Calculated properties

Formula & Case & Theory & Remark & Bader charge of Hf (ground state) [e] & Bader charge of Hf (with the core hole, counting its charge) [e] & Range of the initial-state Hf 4f7/2 shifts over the like atoms (highest less lowest) [eV] \\
\hline
OH-terminated m-HfO$_2$(-111) (terminal OH: 2.3 nm⁻², bridging OH: 2.3 nm⁻²) & surface Hf atom (bonded to 6 O, and to Cl of the adsorbate; 1.9 Å below the adsorbate-free surface's top heavy atom; one of 2 alike) beside intact adsorbed PCl3, areal coverage of 0.76 per square nanometer & r2SCAN on r2SCAN+rVV10 geometries & at best metastable, as a reacted form is lower & 2.63 & 2.76 & 0.07 \\